DFT results

Calculations on phosphorus incorporated on the tellurium sublattice in trigonal ordered SnS1.5Te0.5 (space group P3m1) (substitution level 1/4) with revPBE+D3(BJ) yield an electronic DOS in a window of about ±0.4 eV centered on the Fermi energy of 0.200 states/eV per atom. With DFT (LDA), we obtain for a neutral magnesium-site vacancy in B2 MgLu (supercell size: 32 atoms) an electronic DOS in a window of about ±0.4 eV centered on the Fermi energy of 0.976 states/eV per atom. With DFT (LDA), we obtain for hexagonal PdSe(11-20) (space group P63/mmc) (3.8-Å-thick slab) an electronic DOS in a window of about ±0.4 eV centered on the Fermi energy of 0.951 states/eV per atom. With rev-vdW-DF2, we obtain for hexagonal NbWSe4 (space group P-6m2) an electronic DOS in a window of about ±0.4 eV centered on the Fermi energy of 0.430 states/eV per atom. With r2SCAN+rVV10, we obtain for trigonal WVS2Se2 (space group P3m1) an electronic DOS in a window of about ±0.4 eV centered on the Fermi energy of 0.155 states/eV per atom, a spin polarization around the Fermi energy of -36.77 % and a maximum atom-resolved spin moment of 0.978 μ_B. With rev-vdW-DF2, we obtain for a neutral C interstitial in Hf2ZrNbN4 (space group Cmmm) (32-atom cell) an electronic DOS in a window of about ±0.4 eV centered on the Fermi energy of 0.320 states/eV per atom. Calculations on cubic ThP (space group Pm-3m) with r2SCAN+D4 yield an electronic DOS in a window of about ±0.4 eV centered on the Fermi energy of 0.652 states/eV per atom. Calculations on monoclinic PtNiSi2 (space group Pm) with rev-vdW-DF2 yield an electronic DOS in a window of about ±0.4 eV centered on the Fermi energy of 0.288 states/eV per atom. Calculations on cubic Mg2Sn with SCAN yield an electronic DOS in a window of about ±0.4 eV centered on the Fermi energy of 0.090 states/eV per atom. Calculations on Ta2NbC3 (space group P-3m1) with optB88-vdW yield an electronic DOS in a window of about ±0.4 eV centered on the Fermi energy of 0.325 states/eV per atom. With DFT-PBEsol, we obtain for monoclinic Co3Pt5GeSi7 (space group Pm) an electronic DOS in a window of about ±0.4 eV centered on the Fermi energy of 0.253 states/eV per atom. With DFT-r2SCAN, we obtain for Fe6PtNi (space group P-6m2) an electronic DOS in a window of about ±0.4 eV centered on the Fermi energy of 0.800 states/eV per atom, a spin polarization around the Fermi energy of -66.74 % and a maximum atom-resolved spin moment of 2.994 μ_B. With DFT (LDA), we obtain for Bi substituting for Sn in Si4Ge3Sn (space group P3m1) (1 in 4) an electronic DOS in a window of about ±0.4 eV centered on the Fermi energy of 0.161 states/eV per atom. Calculations on monoclinic ordered PtGe0.25Si0.75 (space group Pm) with WC yield an electronic DOS in a window of about ±0.4 eV centered on the Fermi energy of 0.264 states/eV per atom. Calculations on gallium incorporated on the tin sublattice (site 1 of 2) in orthorhombic AgCu5Sn2 (space group Pmm2) (Ga doping level: 25%) with rSCAN yield an electronic DOS in a window of about ±0.4 eV centered on the Fermi energy of 0.247 states/eV per atom. Calculations on a neutral N interstitial in Zr3CN2 (space group P-3m1) (36-atom cell) with AM05 yield an electronic DOS in a window of about ±0.4 eV centered on the Fermi energy of 0.268 states/eV per atom.